CsF6Hg2 in Fm-3m | a learned potential, harmonic, on a structure that the potential relaxed and DFT didn't | lowest optical phonon at Γ (negative if imaginary) by a learned potential -213 cm⁻¹ | highest phonon at Γ without the LO shift by a learned potential 437 cm⁻¹ | lowest phonon among the waves that double the cell (negative if imaginary) by a learned potential -222 cm⁻¹ | most imaginary phonon (negative, or 0 if there is none) by a learned potential -222 cm⁻¹ | top of the phonon spectrum by a learned potential 459 cm⁻¹